Simulation summary

| Crystal | Symmetry | Case | Functional | Remark | Energy of formation [eV per atom] |
|---|---|---|---|---|---|
| InSbSe3 | - | freestanding sheet | MS2 | - | -0.38 |
| TaWC2 | Pmm2 | - | PET-MAD-S 1.6 (machine-learned potential) | - | -0.29 |
| Mg2Co3Ni3C2 | P4mm | - | DFT-PBEsol | - | -0.15 |
| GeBiInSe4 | I-4m2 | - | PET-MAD-S 1.6 (machine-learned potential) | - | -0.31 |
| VW2Si6 | C2/m | - | TPSS | doubtful: it includes the strain energy of another functional's geometry | -0.45 |
| SrTi2HfO6 | R32 | - | DFT-PBE | - | -2.89 |
| Ni2Ga3 | P-3m1 | - | DFT-PBEsol | - | -0.46 |
| Mo2Al | I4/mmm | - | DFT-r2SCAN | - | -0.17 |
| MgMnSe2 | P-4m2 | - | r²SCAN+rVV10 | - | -1.19 |
| Pt2CoCu9 | P4/mmm | - | DFT-PBEsol | - | -0.02 |
| Th2SbPTe2 | P-4m2 | - | SevenNet-0 (machine-learned potential) | - | -1.10 |
| Cu6AlSi | Pmm2 | - | DFT (LDA) | doubtful: it includes the strain energy of another functional's geometry | -0.16 |